First-principles data

When rhombohedral BaTiO$_{3}$ is calculated with GW (G0W0 from PBE), the calculated band gap is 4.30 eV. In the lab, BaTiO3 (P4mm) shows a band gap of 3.3 eV (n-type).
We ran SevenNet-l3i5 (machine-learned potential) on Sb$_{3}$AlAs$_{4}$ (Pmm2) and found that its bulk modulus is 34 GPa.
When Ta$_{4}$GeAlC$_{2}$ (P$\bar{6}$m2) is calculated with LAK (remark: doubtful: it includes the strain energy of another functional's geometry), the formation energy is -0.50 eV/atom.
We ran LAK on Ta$_{2}$Nb$_{3}$C$_{2}$N$_{3}$ (Amm2) (+2% (001) biaxial strain) and found that its density of states within about 0.2 eV of the Fermi level is 0.498 states/eV per atom.